In₄SiO₈ (C2/m, #12), under 8 GPa pressure by WC (remark: doubtful) → reciprocal of the direction-averaged inverse hole effective mass 4.088 m_e
Cs₂AgCoCl₆ (P3̄m1, #164) by DFT-LDA → reciprocal of the direction-averaged inverse hole effective mass 3.364 m_e, isotropic shear modulus μ (Hill approximation) 7.75 GPa, Young's modulus (Voigt–Reuss–Hill average) 19.99 GPa, C11 42.09 GPa, C12 12.64 GPa